Computed values

compound, space group, case, method, remark, result
Mo7Cr, No. 166, "neutral Mo monovacancy (V(Mo)) (site 1 of 3), 32-atom supercell", PBEsol, -, "near-Fermi-level density of states (DOS, window half-width ≈ 0.4 eV) 0.712 states/eV per atom"
A15 trichromium silicide, -, -, rev-vdW-DF2, -, "near-Fermi-level density of states (DOS, window half-width ≈ 0.4 eV) 0.699 states/eV per atom"
Nb3WS8, No. 166, -, SCAN+rVV10, -, "near-Fermi-level density of states (DOS, window half-width ≈ 0.4 eV) 0.495 states/eV per atom"
LaZrGe, No. 139, "neutral Ge monovacancy (V(Ge)), 30-atom supercell", HISS, -, "near-Fermi-level density of states (DOS, window half-width ≈ 0.4 eV) 1.054 states/eV per atom"
Ca2Pd3Zn, No. 166, "Y at the Ca position (Y(Ca)), 1-in-8 replacement", vdW-DF3-opt1, -, "near-Fermi-level density of states (DOS, window half-width ≈ 0.4 eV) 0.376 states/eV per atom"
beta-W-type Nb3In, -, "W at the Nb position (W(Nb)), 1-in-24 replacement", optB86b-vdW, -, "near-Fermi-level density of states (DOS, window half-width ≈ 0.4 eV) 1.303 states/eV per atom"
La8PtAs3Te4, R-3m, "Se substituting for Te (site 1 of 2), 1 in 8", r2SCAN+SOC, -, "near-Fermi-level density of states (DOS, window half-width ≈ 0.4 eV) 0.583 states/eV per atom"
VPd4Ni3Ge4, No. 38, "neutral vanadium self-interstitial, 36-atom supercell", PBEsol, -, "near-Fermi-level density of states (DOS, window half-width ≈ 0.4 eV) 0.608 states/eV per atom; near-E_F spin polarization -0.87 %; total magnetic moment per cell 0.623 μB; largest atomic spin magnetic moment 0.203 μB"
AgCu4Sn, No. 216, "Al at the Sn position (Al(Sn)), 1-in-4 replacement", PBEsol, -, "near-Fermi-level density of states (DOS, window half-width ≈ 0.4 eV) 0.371 states/eV per atom"
SiSn, No. 10, "neutral Si on the Sn site (Si(Sn)) (next to 4 Sn), 24-atom supercell", vdW-DF2, -, "near-Fermi-level density of states (DOS, window half-width ≈ 0.4 eV) 0.128 states/eV per atom"
Ba2PbRuO6, No. 87, "neutral O monovacancy (V(O)) (6-fold site), 30-atom supercell", PBEsol, -, "near-Fermi-level density of states (DOS, window half-width ≈ 0.4 eV) 0.274 states/eV per atom; near-E_F spin polarization 26.74 %; total magnetic moment per cell 7.966 μB; largest atomic spin magnetic moment 1.525 μB"
TiFe2Al, No. 123, "neutral Fe monovacancy (V(Fe)), 32-atom supercell", r2SCAN, "doubtful: the cells may be in different spin or electronic states, so their differences needn't come from the stated change", "near-Fermi-level density of states (DOS, window half-width ≈ 0.4 eV) 0.589 states/eV per atom; near-E_F spin polarization -38.76 %; total magnetic moment per cell 10.5 μB; largest atomic spin magnetic moment 2.084 μB"